First-principles data

subsurface interstitial N under the Ru(10-10) surface, the most weakly bound atom of an adsorbed layer of 4.3 N atoms/nm² (3 per cell), with the others left on the surface, most stable site 2.15 to 4.3 Å deep
functional: rev-vdW-DF2
N vib. freq. (fixed host, min. of 3 modes): 419 cm^-1
middle of three vibrational eigenfrequencies with only the N atom free to move: 533 cm^-1
highest of three vibrational eigenfrequencies with only the N atom free to move: 541 cm^-1

otherwise uncovered germanium (001) surface with 2×1 periodicity, reaction Si2H5* → SiH(SiH3)* + H* (decomposition of an adsorbed fragment; the group's H moves to a surface Ge atom that is bonded to its site, and its Si atom bonds to a surface Ge atom that is bonded to its site) at neighbouring atoms of two dimers in one row (Ge-Si2H5 and Ge-H), in-plane supercell area 2.56 nm²
functional: r²SCAN+rVV10
remark: not checked against measurements; a state with two lone dangling bonds may have a lower, spin-polarized form
reaction energy: 0.13 eV

CH<sub>3</sub>OH* → CH<sub>3</sub>* + OH* on Mo(321) precovered with 7.2 Cl atoms/nm², slab cell with a surface area of 1.11 nm²
functional: optB88-vdW//rev-vdW-DF2
remark: not checked against measurements
Δ<sub>r</sub>E for separately adsorbed species: -1.45 eV

As<sub>2</sub>Se<sub>3</sub> (amorphous), reaction As-As + HF → As-F + H-As of one molecule with one As-As bond, scissile homonuclear As–As bond of 2.57 Å, picked for low TS energy, attacked As bound to 2 Se and 1 As, leaving As bound to 2 Se and 1 As at angles of 93° and 104° to the bond
functional: transition-state theory on r²SCAN+rVV10
remark: not checked against measurements; a learned potential made the glass; other bonds change too; the highest of 2 saddles; rough, as the saddle's unstable mode wasn't resolved; no tunnelling or back reaction
log₁₀ A (pre-exponential factor A in s⁻¹, with zero-point correction, 25 °C): 12.3
log₁₀ k (k in s⁻¹, from the reactant complex, 400 °C): 3.4
log10(r/s⁻¹) for the per-bond rate r at 400 °C and an equilibrium gas pressure of 1 bar: -0.5
log₁₀ A (pre-exponential factor A in s⁻¹, with zero-point correction, 400 °C): 12.1
log₁₀ k (k in s⁻¹, from the reactant complex, 900 °C): 7.1
log10(r/s⁻¹) for the per-bond rate r at 900 °C and an equilibrium gas pressure of 1 bar: 2.4

amorphous InZnO_x (In/Zn = 1/2), O atom (bonded to 2 In and 2 Zn; 2.74 Å from the defect) at an O vacancy holding two H (charge 0; as two H on metals; the missing O was bonded to 2 In and 1 Zn; nearest metals Zn at 1.8 Å, In at 1.9 Å, In at 2.4 Å, In at 3.1 Å and Zn at 3.6 Å)
functional: LAK on r²SCAN geometries
remark: such values missed their lab check; a learned potential made the glass
¹⁷O quadrupolar coupling constant C_Q: -2.76 MHz

gaseous As(O)H2, name: dihydridooxoarsenic
functional: binary-encounter-Bethe (BEB) theory on G0W0 levels//ωB97X-D3(BJ)
remark: not checked against measurements
electron energy at the peak of the ionisation cross section: 73 eV

reaction Al(CH3CH(CH2)CH3)(iPr-amd)* → Al(CH3CH(CH2)CH3)* + iPr-amd* on Al-terminated Ni2Al3(10-11), iPr-amd: N,N'-diisopropylacetamidinate
functional: rev-vdW-DF2
remark: this method missed its lab check
activation energy from the adsorbed reactant: 1.09 eV

Ta_Ga-substituted α-Ga<sub>2</sub>O<sub>3</sub> (R-3c) at an Ta fraction of 1.56% on the Ga site, 6.5×10²⁰ cm⁻³, periodic charge-neutral dopants, lattice of the undoped crystal from r2SCAN, site point group 1, no spin-orbit coupling
functional: LAK on r²SCAN geometries
remark: the same calculation in HSE06 missed its lab check; another form is close in energy, and other methods may prefer it
calculated ΔE<sub>g</sub> on doping (host-like band edges): 0.043 eV

PtAl2 in Fm-3m, V migration by the vacancy mechanism, on Al's site, paired with a vacancy of Al
functional: RPBE on r²SCAN geometries
remark: not checked against measurements; activation energies built on it missed their lab check
migration barrier in all three dimensions: 0.95 eV
energy of the highest solute–vacancy exchange transition state above the lowest-energy solute–vacancy pair: 0.87 eV

wurtzite aluminum nitride in P6<sub>3</sub>mc, Li substituting for Al neighboring Ga substituting for Al, charge 0, spin 1, about Cs symmetry, nucleus: Al with 4 N at 1.86 to 1.89 Å, 1.89 Å from the atom with the most spin, mean of 2 alike
functional: PBEsol on HSE06 geometries
Voronoi atomic spin population ρ: 0.001 electrons

bare, unpassivated (001) surface of the monoclinic polymorph of HfO<sub>2</sub>, C atom (bonded to H, O and 2 C) of intact adsorbed AlMe2(OiPr), areal coverage of 0.95 per square nanometer
functional: PBEsol ΔSCF on r²SCAN+rVV10 geometries
remark: its lab check passed, but had no case like this; the surface is metastable, as it has a lower form; at best metastable, as a reacted form is lower; a bond of the surface opens
E<sub>B</sub>(C 1s) (adsorbate-free surface E<sub>vac</sub> = 0, calibrated to one experimental line): 292.11 eV

amorphous multicomponent oxide with In, Ga and Zn cations in a mole ratio of 1:4:1, O atom (neighbours Ga at 1.97 Å (which has 6 O), In at 2.12 Å (6 O), Ga at 2.16 Å (5 O), In at 2.16 Å (6 O)), defect-free, melt-quenched sample 3, broadened by 1 eV, energy scale aligned to the experimental peak of ZnO
functional: LAK with a full core hole on r²SCAN geometries
remark: not checked against measurements; a learned potential made the glass
O K-edge σ<sub>abs</sub> at peak 1 of 3: 1.07 Mb
peak absorption cross section at the oxygen K edge (2nd peak out of 3): 0.77 Mb
O K-edge absorption cross section at the 3rd of 3 peaks: 0.74 Mb

O<sub>2</sub>(ads) → 2 O(ads) on the Ir(211) surface with a preadsorbed MeCp coverage of 1.6 nm⁻², slab cell with a surface area of 1.82 nm²
functional: harmonic transition-state theory on optB88-vdW//rev-vdW-DF2
remark: the same calculation in rev-vdW-DF2 missed its lab check on clean surfaces' barriers; an adsorbed state may be short-lived; no saddle was found on the path
base-10 logarithm of the forward reaction rate constant in s⁻¹ at 200 °C: 12.9
base-10 logarithm of the forward reaction rate constant in s⁻¹ at 300 °C: 13.0
base-10 logarithm of the forward reaction rate constant in s⁻¹ at 400 °C: 13.0

α-cristobalite SiO2(101) with 4.9 single silanols per nm², reaction O-Sn(NMe2)3* + H2O2 → O-Sn(NMe2)2(OOH)* + HNMe2 (co-reactant's ligand exchange; following O-H* + Sn(NMe2)4 → O-Sn(NMe2)3* + HNMe2; the grafted Sn is bonded to one O of the surface), 1.63 nm² cell
functional: r²SCAN+rVV10
lower bound on the magnitude of the unstable-mode frequency at the transition state: 457 cm^-1

clean CuO(111) surface, reaction CuCl2(PMe3)2* + 2 H* (on O) → Cu vacancy holding 2 H + CuCl2(PMe3)2(g) at a top Cu atom (originally bonded to 3 O), 1.39 nm² slab cell
functional: RPBE//r²SCAN+rVV10
remark: not checked against measurements; a state is an ion pair, not a neutral adsorbed molecule; a state may be metastable; an electron also moves, which the equation doesn't show; another spin state is close in energy; its electronic state is in doubt; r2SCAN+rVV10 distorts this crystal's cell
E<sub>des</sub> of the etch product: 0.65 eV

InF<sub>3</sub>(01-12) slab, ligand transfer F* + AlCl(CH3)2 → CH3* + AlFCl(CH3), which hands CH3 to a top In atom (originally bonded to 6 F; already with 1 CH3 in place of as many F), 1.17 nm² slab cell
functional: r²SCAN+rVV10
remark: not checked against measurements
adsorption energy before reaction (negative if bound): -2.45 eV
overall reaction energy for the lowest-energy surface structure found, separated reactants to separated products: -0.17 eV